Computed values

Q: What does r2SCAN meta-GGA give for a (001) slab of triclinic AgLaO₈Se₂ (P1̄) (O termination above O and O)?
A: The Δz of surface O (positive away from the slab center) is 0.04 Å.